formula, space group, method, result, measured
Gd3Sc2S7, C2/m, r2SCAN, maximum local magnetic moment 6.98 μB; saturation magnetisation μ_0M_s 0.31 T; abs((N_↑ − N_↓)/(N_↑ + N_↓)) at E_F 8 %; energy of the lowest non-ferromagnetic order relative to the ferromagnetic state -4 meV per magnetic atom, -
Co6Mn3Ge2As, Immm, r2SCAN, calculated VBM–CBM gap 0.0 eV, -
Ag3BiCl6, R-3, r2SCAN, electronic contribution to the dielectric constant from r2SCAN 4.43, -
TiMgSCl3, Pc, r2SCAN+U+rVV10, magnetization M 0.0 μ_B/atom, -
BaO, I41md, r2SCANh, calculated direct gap E_g^dir 3.71 eV; theoretical density 6.29 g/cm³, "BaO (NaCl type, Fm-3m): smallest direct gap 3.98 eV (single crystal, 2 K, direct gap at X point); BaO (halite, Fm-3m): density 6.09 g/cm³ (calculated from molar volume)"
Sc2Zr7In, P21/m, r2SCAN, theoretical density 6.01 g/cm³; energy relative to the most stable decomposition products 24 meV per atom; E_coh 5.15 eV/atom; electronic density of states at the Fermi level N(E_F) 0.71 per eV per atom, -
La4C, P3m1, r2SCAN, magnetization M 0.0 μ_B/atom, -
CoLi2OSe, Pmma, r2SCAN, volume per atom 12 Å³ per atom, -